First-principles data

| Formula | Space group | Functional | Result |
|---|---|---|---|
| rhombohedral TlAlPAs | #160 | SCAN+rVV10 | mean atomic volume 25 Å³/atom |
| orthorhombic LaAuO3 | #40 | SevenNet-l3i5 (machine-learned potential) | Hill shear modulus 39.85 GPa; Young's modulus (Voigt–Reuss–Hill average) 105.0 GPa; Poisson's ratio (Voigt–Reuss–Hill average) 0.317; longitudinal wave velocity of the polycrystalline aggregate 4.261 km/s; vt (polycrystal) 2.204 km/s; θD from elastic constants 294.4 K |
| A15 Ta3Pt | - | BEEF-vdW | longitudinal wave velocity of the polycrystalline aggregate 4.512 km/s; vt (polycrystal) 2.388 km/s; θD from elastic constants 305.7 K |
| triclinic ZnGaAlSe3Te | #1 | PBEsol | hole effective mass (harmonic mean over directions) 0.286 m₀; Hill shear modulus 23.86 GPa; Young's modulus (Voigt–Reuss–Hill average) 59.69 GPa; Poisson's ratio (Voigt–Reuss–Hill average) 0.251; longitudinal wave velocity of the polycrystalline aggregate 3.802 km/s |